DFT results

G₀W₀@r2SCAN, before the exciton predicts that MgCd2S3 (space group Cmc21) has a theoretical G0W0 band gap without excitonic effects of 3.44 eV.
r2SCAN+rVV10 gives 1T-rhodium ditelluride a net magnetic moment μ of 0.00 Bohr magnetons per atom.
r²SCAN gives an interstitial Be atom in ordered Hf₀.₅Ti₀.₅C (space group No. 166) a binding energy E_b of one inserted Be atom of -1.61 eV, a relaxation volume of one Be interstitial of 7.8 Å³ and a net cell magnetic moment change ΔM for one added Be atom of 0.00 μB.
r2SCAN+rVV10 gives the (110) surface of CdSiP2 (space group I-42d) a γ_surf of 0.95 J/m².
an optimally tuned hybrid (PBE-based) predicts that ZnCu₂SiTe₃S (space group No. 8) has an optimally tuned short-range exact-exchange fraction of 30.8 % and a spread Ω of the Wannier function used in the optimal tuning of 3.13 Å².
HSE gives MgBa₃Si₂O₈ (space group No. 15) a theoretical E_g^dir of 6.61 eV.
r²SCAN gives LaSeS (space group No. 14) a crystal density of 5.62 g/cm^3, an energy relative to the most stable decomposition products of -15 meV/atom and an E_coh per atom of 5.24 eV per atom.
r2SCAN+rVV10 predicts that Ca₅Ge₂Bi (space group No. 140) (remark: the magnetic order is undecided) has a net magnetic moment μ of 0.12 Bohr magnetons per atom.
r2SCAN+rVV10 predicts that BeZnSi₂N₄ (110) (space group No. 82) (remark: from the mean of two faces 0.9 eV apart) has a χ (semilocal DFT) of 2.68 eV and a semi-local DFT ionization potential (IP) of 6.68 eV.
r²SCAN gives GdLaO₂ (101̄7) (space group No. 166) an E_vac − E_F of 2.58 eV.
r2SCAN+D4 predicts that CdI2-type hafnium ditelluride has an average volume per atom of 31.5 Å³ per atom.
r2SCAN+rVV10 predicts that HgPbAg₂Se₂S₂ (401̄) (space group No. 5) (remark: perhaps lowered by a distortion) has a γ_surf of 0.42 J/m².
In experiments on CdTe (F-43m), the density is 5.87 g/cm³ (cubic, 300 K) and the cohesive energy is 99 kcal/mol. r2SCAN+rVV10 predicts that zinc-blende cadmium telluride (space group No. 216) has a crystal density of 5.75 g/cm^3, an energy relative to the most stable decomposition products of -287 meV/atom and an E_coh per atom of 2.43 eV per atom.
r²SCAN predicts that Hf₂ThN₃ (space group No. 164) has a modulus of rigidity of 164 GPa and a Young's modulus E of 398 GPa.
r²SCAN gives a neutral vacancy on the Pd sublattice in BiPd₂Sc₅ (space group No. 140) a net magnetic moment of the vacancy supercell relative to the pristine supercell of 0.00 μB.
r2SCAN+rVV10 predicts that AlPd₄ (space group No. 198) has an average volume per atom of 14.5 Å³ per atom.